Computed values

Compound & Symmetry & System & Method & Remark & Result \\
\hline
rhodium (Rh) & Fm-3m & decohesion at a (111) layer of scandium atoms substituting for rhodium, Sc areal density 4.0 nm⁻², i.e. 1 per 4 in-plane primitive cells, uncharged cell, interlayer spacing 2.19 Å at the cut & r2SCAN & r2SCAN probably overstates the clean faces' magnetism & rigid decohesion energy at an opening of 2.2 Å 4.160 J m-2; unrelaxed W_sep at large separation 4.526 J m-2 \\
amorphous Ga2O3 & - & O atom (bonded to 3 Ga; 3.82 Å from the defect) at interstitial H (charge +1; as a hydroxyl; nearest metals Ga at 2.4 Å, Ga at 2.5 Å, Ga at 2.7 Å, Ga at 3.0 Å and Ga at 3.5 Å) & HSE06 on r2SCAN geometries & such values missed their lab check; a learned potential made the glass; includes a lasting rearrangement of the glass & NQCC C_Q for ¹⁷O 3.66 MHz \\
amorphous Si3N4 with 4.3 NH2/nm² and 4.3 NH/nm² & - & band of the symmetric N-H stretch of hydrogen-bonded NH2 bonded to Si (one mode per cell) at the reacting site after the step N-H* + HfCl4 → N-HfCl3* + HCl, in-plane cell area of 1.2 nm² & r2SCAN+rVV10 & one small patch, and a learned potential made the glass; the product may have lower forms & mean length of the bonds involved in the stretch 1.010 Å; Cartesian harmonic force constant k coupling the two atoms along their bond 41.6 eV/Å²; length of the H···Cl hydrogen bond 2.31 Å \\
bilayer of a-Hf0.5Zr0.5O2 on top of a-SiO2 & - & Si atom (bonded to 4 O at 1.58 to 1.65 Å; 3.3 Å from the defect's centre; 0.7 Å into the amorphous SiO2 from the interface) at interstitial H (charge -1; 0.5 Å into the amorphous SiO2 from the interface) in a stack & r2SCAN ΔSCF on HSE06 geometries & atoms' shifts narrowly missed their lab check; one small model of the interface; includes a wider rearrangement of the stack; the frozen core made Si's shifts 12% too large in test molecules & silicon 2p binding energy minus its average over the interior of the amorphous SiO2 lacking the defect -0.72 eV \\
O diffusion into the Si-terminated CoSi2(111) surface & - & most weakly bound atom of a 10.1 atoms/nm² O adlayer (5 per cell), the rest remaining adsorbed, from its most stable subsurface site within 2.58 Å of the surface to its most stable site at a depth of 2.58–5.16 Å & r2SCAN+rVV10 on rescaled rev-vdW-DF2 geometries & not checked against measurements; the thin clean slab is slightly more stable with its upper planes slid; the layer reconstructs the surface, and other reconstructions may be lower; metastable, as a structure with a displaced host atom lies over 1 eV lower; the saddle leads to a state with a displaced host atom; not the effective barrier, as the route passes a lower minimum that would trap the atom & transition-state energy relative to the initial state, excluding zero-point energy 1.04 eV \\
Ru(0001), with a quarter layer of O in hcp hollows (2×2) & - & band of the symmetric C-H stretch of CH3 bonded to Ru (one mode per cell) at the reacting site after the step InMe3 → InMe2* + Me*, in-plane cell area of 1.0 nm² & PBEsol & not checked against measurements; another conformer than in r2SCAN+rVV10; the product may have lower forms & absolute IR intensity A per cell (E-field perpendicular to the surface) 14 km/mol \\
a-As2Se3 & - & one NO molecule, energetically preferred site in one glass model, centered 2.7 Å from the nearest atom of the unperturbed network, closest approach N–Se at 2.91 Å & r2SCAN+rVV10 & not checked against measurements; a learned potential made the glass; the search can miss sites where the gas takes an electron or reacts & solution energy E_sol (gas-phase reference, negative = bound) -0.31 eV; zero-point energy correction to the solution energy 0.03 eV \\
monoclinic zirconia & - & carbon–yttrium complex (C_O–Y_Zr), charge 0, spin 1/2, on the O site with 3 Zr at a mean 2.09 Å, about C1 symmetry, nucleus: C with 1 O at 1.44 Å, 2 Zr at 2.15 to 2.25 Å and 1 Y at 2.87 Å, part of the defect and with the most spin & HSE06 & - & ¹³C hyperfine tensor eigenvalue with the smallest absolute value 8.63 MHz; middle principal component of the carbon-13 HFC tensor (ordered by magnitude) 16.1 MHz; largest-magnitude principal component of the carbon-13 HFC tensor 199 MHz; core-polarization contribution to the ¹³C isotropic hyperfine coupling constant -71.2 MHz \\